Simulation summary

We ran r²SCAN on tetragonal Ba<sub>2</sub>AuIn<sub>4</sub>Ga<sub>3</sub> [No. 115] and found that its bare plasma frequency ω<sub>pl</sub> is 4.19 eV, its root mean square (RMS) electron velocity on the Fermi surface is 7.00 ×10⁵ m/s, its interconnect figure of merit ρλ is 20.7 ×10⁻¹⁶ Ω m², its ω<sub>p</sub>,min is 2.95 eV, its max. plasma freq. is 4.69 eV and its product of resistivity and electron mean free path along the most favourable axis is 16.6 ×10⁻¹⁶ Ω m².
We ran r²SCAN on orthorhombic Th<sub>3</sub>AgC [No. 63] and found that its ε<sub>2</sub>^inter(3 eV) is 11 and its ε<sub>2</sub>^inter(5 eV) is 5.2.